- TeSe2 (C2), start: r²SCAN: derived from G₀W₀@r²SCAN calculated abs(E_g(G0W0) − 0.8 eV) 0.09 eV
- TeSe5 (P2), start: r²SCAN: derived from G₀W₀@r²SCAN calculated abs(E_g(G0W0) − 0.8 eV) 0.02 eV
- AgZnGaS3 (Cm): derived from G₀W₀@r²SCAN calculated abs(E_g(G0W0) − 0.8 eV) 1.30 eV